Computed values

Crystal, System, Functional, Remark, Result
gaseous SO2H2, name: dihydridodioxosulfur, ωB97X-D3(BJ), -, S-O distance (center to ligand) 1.430 Å; S-H distance (center to ligand) 1.358 Å; H-S-H angle 99 degrees; H-S-O angle 108 degrees; O-S-O angle 123 degrees
gaseous SO2F⁺, "singlet, cation of: fluorodioxosulfur", ωB97X-D3(BJ), -, S-O distance (center to ligand) 1.391 Å; S-F distance 1.492 Å; F-S-O angle 113 degrees; O-S-O angle 135 degrees
gaseous S(OH), name: hydroxosulfur, ωB97X-D3(BJ), -, S-O distance 1.626 Å
gaseous S(OH)2⁻, "doublet, anion of: dihydroxosulfur", ωB97X-D3(BJ), the ion is at best metastable, S-O distance (center to ligand) 1.880 Å; O-S-O angle 157 degrees
gaseous SOCl2, -, PBE0-D3(BJ), -, S-O distance (centre to ligand) 1.435 Å; S-Cl distance (centre to ligand) 2.072 Å; intrinsic atomic orbital charge on the central S 1.25 e; Bader charge on the central S 1.77 e